tetragonal Mn3Ge [I4/mmm] by r2SCAN meta-GGA (remark: not the ground state) => frequency of the lowest Γ-point optical mode (negative values denote imaginary frequencies) 209.0 cm-1
silver tin antimonide (Ag5SnSb) [P4/mmm] by PET-OMat-S (machine-learned potential) (remark: doubtful: it relaxed to a cell whose proportions differ from the given one's by over 8%) => formation energy 0.04 eV/atom